First-principles data

r2SCAN-D4//ωB97X-D3(BJ) run on gas-phase DEA channel SnCl(OH) + e⁻ → SnCl + OH⁻ (remark: not checked against measurements) finished: thermochemical threshold energy at 0 K = 2.34 eV
rev-vdW-DF2 run on reaction Ni(CH3NC(CH3)NCH2)(Me-amd)* → Ni(Me-amd)* + CH3NC(CH3)NCH2* on Al/Ni-terminated NiAl(110), Me-amd: N,N'-dimethylacetamidinate (remark: this method missed its lab check) finished: activation barrier from the adsorbed reactant = 0.35 eV
HSE06 (relaxed in HSE06) + transition-state theory with r2SCAN prefactors run on O-vacancy defect in low-density a-InGaZnO4 (5.24 g cm⁻³), sample #6, 168 atoms (remark: a learned potential made the glass; not checked against measurements; corrected for the glass's own relaxation) finished: log10 of the defect's diffusivity in cm²/s (at 100 °C, Fermi level at the conduction band minimum, with trapping at charge 0) = -29.1, log10 of the defect's diffusivity in cm²/s (at 200 °C, Fermi level at the conduction band minimum, with trapping at charge 0) = -22.8, log10 of the defect's diffusivity in cm²/s (at 300 °C, Fermi level at the conduction band minimum, with trapping at charge 0) = -18.6, log10 of the defect's diffusivity in cm²/s (at 400 °C, Fermi level at the conduction band minimum, with trapping at charge 0) = -15.7
r2SCAN+rVV10 run on AlMe3 adsorbed on bare monoclinic HfO2(-111), coverage 0.76 per nm², intact (remark: not checked against measurements; counts from the monomer, though the vapour can be largely dimers) finished: adsorption energy (negative if bound) = -2.38 eV
binary-encounter-Bethe (BEB) theory on Hartree-Fock orbitals with an ωB97M-V threshold run on gaseous MoCl(NMe2), name: chloro(dimethylamido)molybdenum (remark: not checked against measurements; Hartree-Fock's electronic state may differ from DFT's) finished: peak total electron-impact ionization cross section = 15.8 Å², electron energy at the peak of the ionization cross section = 73 eV
r2SCAN on HSE06 geometries run on A-La2O3, interstitial oxygen, charge +1, spin 1/2, about Ci symmetry, nucleus: O with 4 La at 2.38 to 2.41 Å and 1 O at 2.60 Å, 2.6 Å from the atom with the most spin, mean of 2 alike (remark: this charge is never the stable one) finished: quadrupole coupling eQVzz/h of ¹⁷O = -0.65 MHz, net spin on the atom (in its Voronoi cell) = 0.047 electrons
r2SCAN+rVV10 run on bare Mo(110) slab, reaction Mo(NMe2)4 → C8H23MoN4* + H* (by C-H scission; Mo(NMe2)4 = tetrakis(dimethylamido)molybdenum) at a full inhibitor layer of acetylacetone (enol) (bound by Hacac → C5H7O2* + ½ H2; 3.3 per nm²), less one molecule per cell,, 1.54 nm² supercell (remark: not checked against measurements; an unconfirmed saddle) finished: transition-state energy (relative to the separated reactants) = 0.06 eV, activation barrier (from the adsorbed state) = 0.98 eV, shift of the transition-state energy by the inhibitor (inhibited less uninhibited surface, each at its best site) = 4.00 eV
rev-vdW-DF2 run on solid Hf(C8H11)2Cl2 (C8H11 has SMILES Cc1c[c-](C)cc1C), molecular crystal, space group C2/c, 2 formula units per primitive cell, hypothetical packing copied from the Zr analogue finished: mean Hf-Cl bond length = 2.426 Å, mean Hf-C bond length = 2.512 Å, shortest intermolecular C-H contact = 2.60 Å, shortest intermolecular Cl-H contact = 2.70 Å, shortest intermolecular C-C contact = 3.51 Å